Computed values

Formula & Symmetry & Method & Formation energy [eV/atom] \\
\hline
MgCdS2 & Pm & PBEsol & -0.91 \\
SrPbSn2O6 & R3 & MACE-MPA-0 (machine-learned potential) & -1.98 \\
CaMgS2 & P4/mmm & r2SCAN & -1.99 \\
V2PdAgS4 & P-3m1 & PBEsol & -0.81 \\
Al2Tl2SSe3 & P3m1 & MACE-MPA-0 (machine-learned potential) & -0.70 \\
Al2TaNbO8 & Immm & MACE-MPA-0+D3(BJ) (machine-learned potential) & -3.00 \\
Pb3Sn2S5 & Immm & PET-MAD-S 1.6 (machine-learned potential) & -0.59 \\
TiTaAl & P6_3/mmc & r2SCAN & -0.35 \\
CsNaH2I4 & I422 & HSE06 & -0.78 \\
BaScAgTe3 & Cmcm & r2SCAN & -1.35 \\
Ti2CoIr3 & R-3m & SevenNet-0 (machine-learned potential) & -0.52 \\
Ti2VPd & P42/mmc & HSE06 & -0.30 \\